Task: estimate the DFT (r2SCAN) result for Ba2Ga5Ge in Cmcm.
Answer: states at the Fermi level 0.30 per eV per atom